Computed values

The (11-20) surface of VReB4 in P-6m2 (5.7 Å film) was studied in DFT-PBEsol, where its surface energy per unit area equals 3.66 J/m^2.